Ti3Ni3GeSi2 in Imm2 | DFT-LDA (remark: doubtful) | average electron effective mass: 0.88 m_e